* RhIrBaP2 (space group I-4m2), neutral vacant Ba site, 25-atom simulation cell: r²SCAN+SOC electronic DOS in a window of about ±0.4 eV centered on the Fermi energy 0.480 states/eV per atom